Computed values

| compound | case | theory | remark | BE (positive if bound) vs. 2 separate interstitial F 4.7 Å into a-HfO2, E_F set at the a-HfO2 VBM [eV] | dissociation energy into 2 separate interstitial F atoms 4.7 Å into amorphous HfO2 (positive if bound), Fermi level at midgap in amorphous HfO2 [eV] |
|---|---|---|---|---|---|
| an O vacancy with added 2 F near the interface of amorphous HfO2 on amorphous SiO2 | 2.7 Å into the amorphous HfO2 from interface 1 | HSE06 | one site in one model; includes a wider rearrangement of the stack; a lower structure may be missing; not checked against measurements | 4.07 | 1.83 |